Simulation summary

- VMoIrSi in F-43m: hybrid DFT (HSE06) theoretical E_gap 0.0 eV
- Ti₂VSn in Ama2: DFT (r2SCAN) average QTAIM atomic volume of Ti 13.3 Å^3, average QTAIM atomic volume of V 16.0 Å^3, average QTAIM atomic volume of Sn 26.8 Å^3
- Zr₂AlSi₂ in C2/c: DFT (r2SCAN) formation energy -0.8 eV atom⁻¹
- CeCr₂B₆ in Immm: DFT (r2SCAN) bulk modulus 249 GPa
- Zr₄NiPd in P4/mcc: DFT (r2SCAN) average partial charge on zirconium by Bader partitioning 0.78 e, average partial charge on nickel by Bader partitioning -1.62 e, average partial charge on palladium by Bader partitioning -1.51 e
- ZnHfF₆ in R-3: DFT (r2SCAN) formation energy -3.5 eV atom⁻¹
- SrSn₅Se₆ in C2/m: hybrid DFT (HSE06) theoretical smallest valence-to-conduction band separation at the same k-point 0.38 eV, theoretical Eg (with SOC) 0.32 eV, theoretical minimum direct band gap with spin-orbit coupling 0.32 eV
- SrFeTeO6 in P-31c: hybrid DFT (HSE06) largest sphere-integrated Fe moment magnitude 3.38 Bohr magnetons, largest sphere-integrated O moment magnitude 0.11 Bohr magnetons
- HfZrAs₂S₂ in Imm2: DFT (r2SCAN) average partial charge on hafnium by Bader partitioning 2.01 e, average partial charge on zirconium by Bader partitioning 1.93 e, average partial charge on arsenic by Bader partitioning -0.82 e, average partial charge on sulfur by Bader partitioning -1.15 e
- K₂Zr₆O₁₃ in C2/m: r²SCAN + SOC valence-band spin-splitting energy 0.00 meV, spin-splitting parameter α of the valence band 0.00 eV Å, spin splitting of the conduction band 0.00 meV, CB spin-splitting coefficient α 0.00 eV Å
- BaAu in Cmcm: DFT (r2SCAN) Im ε_inter at ħω = 0.5 eV 24, Im ε_inter at ħω = 0.75 eV 19, Im ε_inter at ħω = 1 eV 15, Im ε_inter at ħω = 1.25 eV 16, Im ε_inter at ħω = 1.5 eV 12, Im ε_inter at ħω = 2 eV 5.6
- Na₂Mn(CO₃)(SO₄) in P2₁/m: r²SCAN+U maximum local spin magnetic moment μ_spin within a sphere 4.22 Bohr magnetons